Simulation summary

Within r2SCAN+rVV10, an F atom (bonded to 2 Ga of the surface; one of 3 alike) of reacted NF3 (split into NO (with O from the slab, with no bond to the surface) and 3 × F (on Ga)) on bare β-Ga2O3(010) (coverage 0.73 per nm²) (remark: the surface is metastable, as it has a lower form; other products may be lower) is found to have a shortest bond length F-Ga (to the surface) of 1.85 Å, a longest bond length F-Ga (to the surface) of 2.18 Å and a height above the adsorbate-free surface's top heavy atom of 0.0 Å.